Computed values

Q: What does LDA give for Cd-doped wurtzite ZnS with Cd on 8.33% of cation sites (fully relaxed, single Zn44Cd4S48 SQS) (remark: not checked against measurements)?
A: The open-circuit LA velocity along c, vL^D is 5.96 km s⁻¹.

Q: What does HSE give for cation-deficient wurtzite ZnO with 2.08% of cation sites vacant to compensate Ge on 2.08% of cation sites (fully relaxed, single Zn46GeO48 SQS) (remark: not checked against measurements)?
A: The open-circuit LA velocity along c, vL^D is 6.30 km s⁻¹.